| Compound | Case | Method | Remark | Result |
|---|---|---|---|---|
| gas-phase reaction GeMe3(StBu) → GeMe3(SH) + Me2C=CH2 | - | ωB97M-V//PBE0-D3(BJ) | not checked against measurements | reaction enthalpy at 298 K 67.0 kJ/mol; Gibbs energy of reaction at 298 K and 1 bar 10 kJ/mol; Gibbs energy of reaction at 500 K and 1 bar -30 kJ/mol; Gibbs energy of reaction at 700 K and 1 bar -70 kJ/mol |
| the gas-phase reaction W((CH3)3CN)2(N(CH3)2)2 → W((CH3)3CN)2(CH3NCH2) + HN(CH3)2 | - | ωB97M(2)//PBE0-D3(BJ) | not checked against measurements; a species has a lower, rearranged form | reaction enthalpy at 298 K 270.1 kJ/mol |
| gas-phase reaction Al(MeCp)Cl2 → Al(MeCp)Cl + Cl | - | CCSD(T)//PBE0-D3(BJ) | not checked against measurements | reaction enthalpy at 298 K 469.8 kJ/mol |
| gas-phase reaction WCp2H2 → WCp2 + H2 | - | CCSD(T)//PBE0-D3(BJ) | not checked against measurements; spin-orbit coupling is treated only roughly | reaction enthalpy at 298 K 183.1 kJ/mol |
| the gas-phase silylation MoO2F2 + Si2H6 → MoO2(SiH3)F + SiH3F | - | r2SCAN-D4//ωB97X-D3(BJ) | not checked against measurements; a species has a lower, rearranged form | reaction enthalpy at 298 K 2.4 kJ/mol |
| the gas-phase reaction TaCl5 → TaCl4 + Cl | - | ωB97M(2)//PBE0-D3(BJ) | - | reaction enthalpy at 298 K 351.8 kJ/mol |
| gas-phase reaction SnCl3(NEt2) → SnCl3(NHEt) + C2H4 | - | ωB97M-V//PBE0-D3(BJ) | not checked against measurements | reaction enthalpy at 298 K 79.2 kJ/mol; Gibbs energy of reaction at 298 K and 1 bar 29 kJ/mol; Gibbs energy of reaction at 500 K and 1 bar -6 kJ/mol; Gibbs energy of reaction at 700 K and 1 bar -41 kJ/mol |
| the gas-phase reaction Al(C2H5)2Cl → Al(C2H5) + CH3CH2Cl | - | ωB97M-V//PBE0-D3(BJ) | not checked against measurements | reaction enthalpy at 298 K 321.8 kJ/mol |
| gas-phase reaction SiCl(CH3)3 + CH3OH → Si(CH3)3(OCH3) + HCl | - | PW6B95-D3(BJ)//ωB97X-D3(BJ) | - | reaction enthalpy at 298 K 7.8 kJ/mol |
| gas-phase reaction AlH2(OEt) → AlH2(OH) + C2H4 | - | CCSD(T)//PBE0-D3(BJ) | not checked against measurements | reaction enthalpy at 298 K 46.2 kJ/mol |
| the gas-phase reaction Hf(NEtMe)4 + H2S → Hf(NEtMe)3(SH) + HNEtMe | - | ωB97M-V//PBE0-D3(BJ) | not checked against measurements | reaction enthalpy at 298 K -42.4 kJ/mol; Gibbs energy of reaction at 298 K and 1 bar -51 kJ/mol; Gibbs energy of reaction at 500 K and 1 bar -59 kJ/mol; Gibbs energy of reaction at 700 K and 1 bar -67 kJ/mol |
| gas-phase reaction Ru(C2H5)Cp(CO) + Si(NH2)4 → RuH(NHSi(NH2)3)(C2H5)Cp(CO) | second reactant: a molecular model of an amino group; surface modeled: silicon nitride | PBE0-D3(BJ)//ωB97X-D3(BJ) | not checked against measurements; a species has a lower, rearranged form | reaction enthalpy at 298 K 67.3 kJ/mol |
| gas-phase reaction TiBr4 + SiH4 → TiHBr3 + SiH3Br | - | r2SCAN-D4//PBE0-D3(BJ) | not checked against measurements | reaction enthalpy at 298 K 107.6 kJ/mol |
| the gas-phase reaction MoOCl4 → MoCl4 + O | - | PBE0-D3(BJ) | not checked against measurements | reaction enthalpy at 298 K 435.4 kJ/mol; reaction entropy at 298 K and 1 bar 154 J/(mol K) |
| the gas-phase reaction Hf(MeCp)2Me(OMe) + HF → Hf(MeCp)2MeF + MeOH | - | r2SCAN-D4//PBE0-D3(BJ) | not checked against measurements | reaction enthalpy at 298 K -53.3 kJ/mol |
| gas-phase reaction AlH2(CH3O) → AlH(CH3O) + H | - | r2SCAN-D4//PBE0-D3(BJ) | not checked against measurements | reaction enthalpy at 298 K 335.8 kJ/mol |
| gas-phase reaction Ru(dmbd)(CO)2 + SiH3NHSiH3 → RuH(N(SiH3)2)(dmbd)(CO)2 | second reactant: a molecular model of an imide bridge; surface modeled: silicon nitride; dmbd: 2,3-dimethylbutadiene | PBE0-D3(BJ)//ωB97X-D3(BJ) | not checked against measurements; the new group bends back onto the metal, which a surface may not allow | reaction enthalpy at 298 K -3.3 kJ/mol |
| bimolecular gas-phase exchange Pt(CH3)2(CO)2 + BH3 → PtH(CH3)(CO)2 + BH2CH3 | - | PBE0-D3(BJ)//ωB97X-D3(BJ) | not checked against measurements | reaction enthalpy at 298 K -60.9 kJ/mol |
| the gas-phase reaction AlH2(CH3CH(CH3)O) → AlH3 + CH3C(CH3)O | - | PBE0-D3(BJ) | the same calculation in ωB97M-V missed its lab check | reaction enthalpy at 298 K 187.1 kJ/mol; reaction entropy at 298 K and 1 bar 152 J/(mol K) |
| gas-phase reaction Si(OEt)4 + H2S → Si(OEt)3(SH) + EtOH | - | ωB97M-V//PBE0-D3(BJ) | not checked against measurements | reaction enthalpy at 298 K 59.8 kJ/mol; Gibbs energy of reaction at 298 K and 1 bar 48 kJ/mol; Gibbs energy of reaction at 500 K and 1 bar 38 kJ/mol; Gibbs energy of reaction at 700 K and 1 bar 28 kJ/mol |
| gas-phase reaction Al(CH3CH(CH3)O)(CH3)2 → AlH(CH3)2 + CH3C(CH3)O | - | optB88-vdW//PBE0-D3(BJ) | the same calculation in ωB97M-V missed its lab check | reaction enthalpy at 298 K 179.5 kJ/mol |
| the gas-phase reaction Cd(NMe2)2 → CdH(NMe2) + MeN=CH2 | - | ωB97M-V//PBE0-D3(BJ) | not checked against measurements | reaction enthalpy at 298 K 56.4 kJ/mol; Gibbs energy of reaction at 298 K and 1 bar 8 kJ/mol; Gibbs energy of reaction at 500 K and 1 bar -27 kJ/mol; Gibbs energy of reaction at 700 K and 1 bar -62 kJ/mol |
| the gas-phase silylation TaF5 + SiHCl3 → Ta(SiCl3)F4 + HF | - | PW6B95-D3(BJ)//ωB97X-D3(BJ) | not checked against measurements | reaction enthalpy at 298 K 171.1 kJ/mol |
| gas-phase reaction CH2CHCHCO → CH2CHCH + CO | - | optB88-vdW//PBE0-D3(BJ) | not checked against measurements; a species has a lower, rearranged form | reaction enthalpy at 298 K 293.8 kJ/mol |